Computed values

Ti2RuSeS2 (space group C2) by PET-OMat-S (machine-learned potential) -> highest zone-centre vibration of the computed cell 344.0 cm⁻¹